Computed values

## rubidium lithium chloride (RbLiCl2) (space group Cmcm), (100) surface plane, thickness t = 8.2 Å
hybrid DFT (HSE06) results
⟨dNN⟩: 2.543 Å
vertical distance between the film's topmost and bottommost nuclei: 6.825 Å
smallest interatomic separation: 2.244 Å

## Bi2OS2 (space group Cmc21)
DFT-PBEsol results
strong-absorption edge at α = 10 × 10⁴ cm⁻¹: 1.991 eV
R(589 nm): 46.30 %
n(589 nm): 5.085
n(193 nm): 1.126
extinction coefficient k at 193 nm: 1.994

## lanthanum nickel silicide (LaNi2Si2) (space group P4/nmm)
hybrid DFT (HSE06) results
calculated energy band gap: 0.00 eV

## Zr4CN3 (11-20) surface (space group P-3m1), thickness t = 4.8 Å
HISS results
calculated energy band gap: 0.00 eV

## La6SbTe3S2 (010) surface (space group C2/m), thickness t = 19.6 Å
hybrid DFT (HSE06) results
remark: doubtful: it includes the strain energy of another functional's geometry
surface formation energy: 0.85 J m-2

## CaZnPH (11-20) surface (space group P63mc), thickness t = 4.0 Å
BLYP results
remark: doubtful: it includes the strain energy of another functional's geometry
surface formation energy: 0.55 J m-2

## Ag-Ga-Al compound Ag2Ga3Al6 (space group R-3m)
DFT (r2SCAN) results
electronic density of states near the Fermi level (within about 0.4 eV): 0.331 states/eV per atom

## Fe-Al compound FeAl6 (space group Cmcm), arsenic-for-aluminum substitution (As_Al) (site 3 of 3), 1-in-24 replacement
DFT (r2SCAN) results
electronic density of states near the Fermi level (within about 0.4 eV): 0.356 states/eV per atom

## rhodium silicide (Rh3Si) (space group I4/mcm), indium-for-silicon substitution (In_Si), 1-in-8 replacement
MACE-MPA-0 (machine-learned potential) results
substitutional energy: 1.99 eV

## manganese aluminium boride (space group P4/mbm), iron-for-manganese substitution (Fe_Mn), 1-in-12 replacement
PET-OMat-S (machine-learned potential) results
substitutional energy: 0.37 eV

## scandium aluminum silicide (Sc2AlSi2) (space group P4/mbm), neutral boron interstitial defect (B_i), 30-atom cell, chemical potentials of the pure elements
mBEEF results
remark: doubtful: it includes the strain energy of another functional's geometry
formation energy E_f: 1.07 eV

## BaAu2SiSe4 (space group I222)
MS1 results
calculated widest band gap in the vicinity of the Fermi level: 1.061 eV
calculated energy of the lowest unoccupied state relative to the highest occupied state: 1.061 eV